Q: What does MACE-MPA-0 (machine-learned potential) give for orthorhombic NbTi2O6 (niobium titanium oxide) (space group C222)?
A: The lowest zone-center optical phonon frequency (negative if imaginary) is 22.63 1/cm.

Task: estimate the DFT-PBEsol result for tetragonal Mg4CdO5 (magnesium cadmium oxide) (space group I4/mmm) (keeping the Mg4ZnO5 lattice).
Answer: CBM effective mass 0.37 m_0

Task: estimate the DFT-PBE result for orthorhombic ScSr2TaO6 (scandium strontium tantalum oxide) (space group Pmm2) (ε_[100] = +1.5%, uniaxial).
Answer: strain averaged over the two transverse directions -0.327 %

Task: estimate the DFT-PBEsol result for tetragonal GeHfO3 (space group I4/m).
Answer: ΔEf -2.47 eV atom⁻¹